1. NbVS4, sheet: PBEsol (remark: doubtful) electron work function 5.55 eV
2. TiW2 (Fmmm), (001) surface, 13.3 Å film: PBEsol electron work function 5.12 eV